Y4Cu3Al (Pmm2, #25)
functional: r2SCAN meta-GGA
formation energy: -0.26 eV per atom

Sr3O(CO4) (I4/mcm), N on O's site, site 16l at 0.12 0.62 0.33, in the growth that favours it most
functional: r2SCAN with HSE06 band edges
formation energy with Fermi level at valence band top (charge +2): 0.13 eV